Simulation summary

| Formula | Symmetry | Method | Remark | Elongation of the equilibrium crystal habit | Flatness of the Wulff polyhedron | Wulff area ratio A_{hkl}/A_total for the dominant form [%] | Surface energy weighted by Wulff facet area fractions [J/m^2] | Formation energy ΔEf for a 5 nm crystallite [eV/atom] | Wulff shape sphericity Ψ |
|---|---|---|---|---|---|---|---|---|---|
| rhombohedral CdCN2 | R-3m | DFT (r2SCAN) | - | 1.675 | 1 | 100 | 0.41 | 0.032 | 0.77 |
| Cu3Se2S | Imm2 | r2SCAN+rVV10 | with most of the surface rearranged | 1.05 | 1.01 | 21 | 0.617 | -0.117 | 0.96 |